Computed values

Calculations on In₂La₃ (No. 139) with r²SCAN yield an energy of formation of -0.48 eV/atom.
With GGA-PBEsol, we obtain for CTi2 (P-3m1) (remark: without LO-TO splitting) a top optical phonon of 639 cm-1.
Calculations on BeCdHgS3 (P3m1) with GGA-PBEsol yield a bulk modulus of 65 GPa.
With GGA-PBEsol, we obtain for AlFe₄In₅Mn₂ (No. 139) a volume of 15.4 Å³/atom.
With GGA-PBEsol, we obtain for AuBaCaSb (No. 216) an energy of formation of -0.86 eV/atom.
With GGA-PBEsol, we obtain for Al₃Nb₂TaTi₃W₃ (No. 35) a volume of 16.1 Å³/atom.
Calculations on Zr2SSeTe2 (P3m1) with rev-vdW-DF2 (remark: without LO-TO splitting) yield a top optical phonon of 286 cm-1.
With HSE, we obtain for gallium orthotantalate (No. 65) (ε_[010] = +2%, uniaxial) a longest distance from O to its first shell of neighbours of 2.116 Å and a mean transverse strain of -0.277 %.